Zr2Ti2Ge3 (C2/m) by r2SCAN meta-GGA -> atomic volume 20.4 Å³/atom
Rh5RuAl6 (Cmmm) by HSE06 hybrid DFT -> atomic volume 13.0 Å³/atom
CoFePdNi (P2/m) by SevenNet-0 (machine-learned potential) -> atomic volume 12.2 Å³/atom
IrNi3Cu3 (I4mm) by MACE-MPA-0 (machine-learned potential) -> atomic volume 12.0 Å³/atom